When C$_{10}$H$_4$N$_2$S$_6$ (P$\bar{1}$) is calculated with r2SCAN+rVV10, the shear modulus is 8.9 GPa, the Young's modulus is 22.3 GPa, the Poisson ratio is 0.25, the density is 1.88 g/cm³, the hydrostatic bulk modulus is 12.8 GPa and the universal anisotropy index is 3.2.
We ran r2SCAN on RuRhPt$_2$ (R3m) and found that its shear modulus is 117 GPa, its Young's modulus is 309 GPa, its Poisson ratio is 0.32, its density is 17 g/cm³, its hydrostatic bulk modulus is 284 GPa and its universal anisotropy index is 0.57.
We ran r2SCAN on HfTiPt$_2$ (Amm2) and found that its shear modulus is 59.9 GPa, its Young's modulus is 162 GPa, its Poisson ratio is 0.36, its density is 14.6 g/cm³, its hydrostatic bulk modulus is 181 GPa and its universal anisotropy index is 1.8.
We ran r2SCAN+rVV10 on Cs$_7$Fe$_4$S$_8$ (Cc) and found that its shear modulus is 8.3 GPa, its Young's modulus is 22.1 GPa, its Poisson ratio is 0.33, its density is 3.97 g/cm³, its hydrostatic bulk modulus is 22.1 GPa and its universal anisotropy index is 1.6.
We ran r2SCAN on YCuIn$_5$ (P4/mmm) and found that its shear modulus is 22.2 GPa, its Young's modulus is 59.7 GPa, its Poisson ratio is 0.34, its density is 7.45 g/cm³, its hydrostatic bulk modulus is 63.6 GPa and its universal anisotropy index is 0.51.
When SrLa$_2$IrO$_6$ (P2$_1$/c) is calculated with r2SCAN, the shear modulus is 40.9 GPa, the Young's modulus is 112 GPa, the Poisson ratio is 0.36, the density is 7.43 g/cm³, the hydrostatic bulk modulus is 135 GPa and the universal anisotropy index is 0.82.
We ran r2SCAN+U on FeV$_3$O$_8$ (Cm) and found that its shear modulus is 64.7 GPa, its Young's modulus is 170 GPa, its Poisson ratio is 0.32, its density is 4.04 g/cm³, its hydrostatic bulk modulus is 154 GPa and its universal anisotropy index is 0.38.
When TmNiSn (Pnma) is calculated with r2SCAN, the shear modulus is 47.4 GPa, the Young's modulus is 123 GPa, the Poisson ratio is 0.30, the density is 9.85 g/cm³, the hydrostatic bulk modulus is 102 GPa and the universal anisotropy index is 0.45.
When AgCoPO$_4$ (P$\bar{1}$) is calculated with r2SCAN+U, the shear modulus is 34.1 GPa, the Young's modulus is 91.0 GPa, the Poisson ratio is 0.33, the density is 5.30 g/cm³, the hydrostatic bulk modulus is 79.4 GPa and the universal anisotropy index is 1.4.
We ran r2SCAN on CaYS2 (R-3m) and found that its shear modulus is 52.6 GPa, its Young's modulus is 129 GPa, its Poisson ratio is 0.23, its density is 3.67 g/cm³, its hydrostatic bulk modulus is 78.9 GPa and its universal anisotropy index is 0.77.
We ran r2SCAN on KH$_3$PO$_3$F (P2$_1$/c) and found that its shear modulus is 8.0 GPa, its Young's modulus is 20.4 GPa, its Poisson ratio is 0.28, its density is 2.09 g/cm³, its hydrostatic bulk modulus is 15.1 GPa and its universal anisotropy index is 1.3.
When perovskite PrRhO$_3$ is calculated with r2SCAN, the shear modulus is 67.8 GPa, the Young's modulus is 183 GPa, the Poisson ratio is 0.35, the density is 7.83 g/cm³, the hydrostatic bulk modulus is 197 GPa and the universal anisotropy index is 1.2.
We ran r2SCAN on Fe$_2$Pd$_8$Au (C2/m) and found that its shear modulus is 56.2 GPa, its Young's modulus is 152 GPa, its Poisson ratio is 0.36, its density is 11.8 g/cm³, its hydrostatic bulk modulus is 176 GPa and its universal anisotropy index is 1.1.
We ran r2SCAN on La$_2$Pd$_2$Pb (P4/mbm) and found that its shear modulus is 28.7 GPa, its Young's modulus is 76.4 GPa, its Poisson ratio is 0.33, its density is 9.16 g/cm³, its hydrostatic bulk modulus is 76.1 GPa and its universal anisotropy index is 0.08.
When VW$_3$Cr$_2$B$_4$ (Amm2) is calculated with r2SCAN, the shear modulus is 230 GPa, the Young's modulus is 560 GPa, the Poisson ratio is 0.22, the density is 12.1 g/cm³, the hydrostatic bulk modulus is 333 GPa and the universal anisotropy index is 0.07.
We ran r2SCAN on Y$_{12}$Ni$_6$Pb (Im$\bar{3}$) and found that its shear modulus is 29.3 GPa, its Young's modulus is 75.5 GPa, its Poisson ratio is 0.29, its density is 5.82 g/cm³, its hydrostatic bulk modulus is 59.6 GPa and its universal anisotropy index is 0.03.